Simulation summary

DD-PBE0 on HSE06 geometries gives Be on C's site next to Mg on C's site in C (Fd-3m) (charge +1, spin 1/2, about Cs symmetry, nucleus: C with 4 C at 1.53 to 1.54 Å, 2.38 Å from the atom with the most spin, mean of 2 alike) an isotropic ¹³C hyperfine coupling a of 20.5 MHz, an axial ¹³C hyperfine coupling b (A∥ = a + 2b) of 4.85 MHz and a net spin on the atom (in its Voronoi cell) of 0.034 electrons.
HSE06 predicts that a pair made of a B-for-C substitution and a vanadium-for-Si substitution in 4H-SiC (4H polytype, charge -1, spin 1/2, on the quasi-cubic site of C and the quasi-cubic site of Si, about Cs symmetry, nucleus: C with 3 Si at 1.85 to 1.86 Å and 1 V at 1.97 Å, 1.97 Å from the atom with the most spin, mean of 2 alike) (remark: a mean over unlike nuclei or directions; sensitive to the k-mesh) has an isotropic ¹³C hyperfine coupling a of -17.2 MHz, an axial ¹³C hyperfine coupling b (A∥ = a + 2b) of 0.76 MHz, a net spin on the atom (in its Voronoi cell) of -0.008 electrons, a net s spin on the atom (in its PAW sphere) of -0.003 electrons and a net p spin on the atom (in its PAW sphere) of -0.015 electrons.